| Crystal | Symmetry | Theory | Remark | Magnetic moment per atom [μ_B/atom] |
|---|---|---|---|---|
| BaTcP | P4/nmm, No. 129 | DFT (PBEsol) | - | 0.00 |
| S4I | P21, No. 4 | r2SCAN+D4 | - | 0.00 |
| BaFe2PdO5 | Pmma | r2SCAN+U | - | 0.00 |
| ScBS3 | P21, No. 4 | r2SCANh | - | 0.00 |
| Ta3Fe2SiC3 | P4/mmm | DFT (r2SCAN) | - | 0.00 |
| Ra2SnO4 | I4/mmm, No. 139 | r2SCANh | - | 0.00 |
| Rb2YbZnF6 | Fm-3m, No. 225 | DFT (r2SCAN) | - | 0.00 |
| RbZn4As3 | R-3m | DFT (PBE) | - | 0.00 |
| KGeIO6 | P312 | DFT (r2SCAN) | - | 0.00 |
| Mn3Cu3SiP2 | P-62m, No. 189 | DFT (r2SCAN) | the magnetic order is undecided | 0.00 |
| Cs2LiNbS4 | P-1, No. 2 | DFT (PBE) | - | 0.00 |
| Ba2PtTiO5 | Pmm2, No. 25 | hybrid DFT (HSE06) | - | 0.00 |
| Pr3MgAu5 | P63/mcm, No. 193 | DFT (r2SCAN) | 4f moments left out | 0.00 |
| Fe8N7 | R3m, No. 160 | DFT (r2SCAN) | - | 0.00 |
| K5CoO2Te | P4/mmm, No. 123 | r2SCAN+rVV10 | - | 0.00 |
| LaLuO3 | R3c, No. 161 | hybrid DFT (HSE06) | - | 0.00 |
| YAuIn | F-43m, No. 216 | DFT (r2SCAN) | - | 0.00 |
| BaNdMo2O6 | P4/mmm, No. 123 | DFT (PBE) | 4f moments left out | 0.00 |
| CaNi2GeSi | I4mm, No. 107 | DFT (r2SCAN) | - | 0.00 |
| perovskite ThTaN3 | - | DFT (PBE) | - | 0.00 |
| Fr2LiCeF6 | Fm-3m, No. 225 | r2SCAN+U | the magnetic order is undecided | 0.10 |
| MgNi11H6 | P31m | DFT (PBE) | - | 0.00 |
| CsB2F7 | P1, No. 1 | DFT (PBE) | - | 0.00 |
| KSbO2 | C2/c, No. 15 | hybrid DFT (HSE06) | - | 0.00 |
| LiLu2NbO6 | P21/c, No. 14 | DFT (r2SCAN) | - | 0.00 |
| MgSnSeBr2 | Cmcm, No. 63 | r2SCAN+rVV10 | - | 0.00 |
| Li4HgS3 | P4/mmm, No. 123 | DFT (r2SCAN) | - | 0.00 |
| BaCaAlNbO6 | F-43m, No. 216 | DFT (r2SCAN) | - | 0.00 |
| double perovskite Ca2MgWO6 | - | hybrid DFT (HSE06) | - | 0.00 |
| SrRh6Sb4 | P-6m2, No. 187 | DFT (r2SCAN) | - | 0.00 |
| K2Au2Sn | Fdd2, No. 43 | DFT (r2SCAN) | - | 0.00 |
| Mn5Co3As4 | Pm | DFT (r2SCAN) | - | 0.84 |